Calculated properties

- InGa2TeSe2 (P3m1), +3.6% biaxial strain in the (0001) plane: rVV10 energy relative to the unstrained structure 16.80 meV per atom, average in-plane stress (tensile positive) 2.414 GPa